Task: estimate the r2SCAN meta-GGA result for Sc2Se [P4/nmm].
Answer: average surface energy γ_avg of the Wulff particle 0.52 J/m^2, area fraction of the dominant facet family in the Wulff shape 60 %, flatness of the crystal's equilibrium form 2.82, equilibrium crystal shape (ECS) elongation 1, sphericity (Wulff construction) 0.72 and formation energy E_f of 5 nm NPs -1.065 eV atom⁻¹